Computed values

MgZn3Se4 in P-43m, Ir on Zn's site, an ordered alloy by DD-RSH-CAM → minimum Ir–Se interatomic distance in charge state +2 2.37 Å, off-center displacement of Ir (charge state +2) 0.03 Å, minimum Ir–Se interatomic distance in charge state +1 2.42 Å, off-center displacement of Ir (charge state +1) 0.01 Å, minimum Ir–Se interatomic distance in charge state 0 2.48 Å, off-center displacement of Ir (charge state 0) 0.00 Å